We ran r2SCAN+rVV10 on RbAuCl3 (C2/m) and found that its cell volume per atom is 28.1 Å³/atom. We ran LDA linear response on YFe2Co3 (P6/mmm) (transition: Curie) and found that its θ_CW (linear response) is 1486 K, its magnon band width W_mag (linear-response method) is 764 meV and its spin stiffness D from linear-response theory is 434 meV Å².